First-principles data

Q: What does DFT-PBEsol give for LaPb3 [Pm-3m] (at 2 GPa)?
A: The computed band-gap energy is 0.0 eV.
In the lab, LaPb3 (Cu3Au type, Pm-3m) at ambient pressure shows a band gap of 0 eV (a metal, no gap).

Task: estimate the DFT (LDA) result for B1 Hf1 Si1 Zr1 [P4/mmm].
Answer: N(E) within ~0.2 eV of EF 0.380 states/eV per atom and average Fermi velocity 6.832 10⁵ m/s

Task: estimate the GW (G0W0@PBE) result for cubic AlP (+3% biaxial strain in the (001) plane, other dimensions held).
Answer: computed min. direct gap 3.579 eV
Experiment gives unstrained AlP (zincblende, F-43m) a smallest direct gap of 3.62 eV (298 K).

Task: estimate the DFT-PBEsol result for Li1 S2 Sc1 [R-3m] (+2.25% uniaxial strain along [1-100]).
Answer: K0 57 GPa